DFT results

crystal & system & method & remark & quadrupole coupling C_Q of ¹⁷O [MHz] & field-gradient asymmetry η \\
\hline
InGaZnO$_4$ in the amorphous state & O atom (bonded to 1 Ga and 3 Zn; 2.89 Å from the defect) at an O vacancy (charge +2; the missing O was bonded to 1 Ga and 2 Zn; nearest metals Zn at 2.0 Å, Zn at 2.0 Å, Ga at 2.6 Å, Ga at 2.9 Å and In at 3.7 Å) & DFT (r2SCAN) & such values missed their lab check; a learned potential made the glass; includes a lasting rearrangement of the glass & -1.96 & 0.74 \\